Computed values

Compound	Symmetry	System	Method	Remark	Computed band-gap energy [eV]	measured
ilmenite-type CuVO3	R-3	-	LDA+U	-	1.06	-
BaSrSn4O6	Amm2	-	HSE06	-	1.20	-
calcium nitride (Ca3N2)	P-3m1	-	r²SCAN	-	2.24	Ca3N2 (α, anti-bixbyite, Ia-3): band gap 1.55 eV
CoNi2Au3Sn6	C2/m	-	HSE06	-	0.00	-
CoPtSe4	C2/m	free-standing 2D crystal, layer number N = 1	LDA	-	0.00	-
La4Zn4Al3In	Pm	-	WC	-	0.00	-
Nb2Co3Sn	P63/mmc	(10-10) surface, 12.9 Å slab	HSE06	-	0.00	-
Sc4TiIn5	P4/mmm	-	HISS	-	0.00	-
Zr6AlAs2	P-62m	(10-10) surface, 12.7 Å film	HSE06	-	0.00	-
MgZr2	-	film with its surfaces parallel to the (10-11) planes, roughly 14 Å in thickness, outermost Mg sites occupied by In	LDA	-	0.00	-
BaNi3P2	C2/m	-	MS-B86bl	-	0.00	-
Y4Au3Zn	P4/mmm	(110) surface, 7.5 Å slab	HSE06	-	0.00	-
Bi4Sb2Se9	C2/m	-	rev-vdW-DF2	-	0.20	-
CoNi2Te2	Ibam	(110) surface, 10.3 Å slab	LDA	-	0.00	-
Mg2Co3Ga	-	film with its surfaces parallel to the (10-10) planes, ~8 Å thick, indexed on the ordered crystal's axes, outermost Co replaced by Fe	HSE06	-	0.00	-
Hf2Nb2CN3	P2/m	(110) surface, 8.0 Å slab	HSE06	-	0.00	-
UBC	Cmcm	-	HSE06	-	0.00	-
AgCu5	Amm2	(110) surface, 6.7 Å slab	GGA-PBEsol	-	0.00	-
ordered Hf2Ni2AlSb0.5As0.5	I-4	-	r²SCAN	-	0.68	-
Ag3Zn4Al4	P-1	-	HSEsol	-	0.00	-
In5N2PAs2	R3m	(11-20) surface, 7.9 Å slab	r2SCAN+SOC	-	0.75	-
Ba2PbF6	Immm	(001) surface, 12.8 Å slab	vdW-DF	doubtful	5.09	-
ordered HgS0.5Te0.5	Fdd2	-	optPBE-vdW	-	0.00	-
La2Pd2O5	P42/m	(110) surface, 9.4 Å film	HISS	-	2.84	-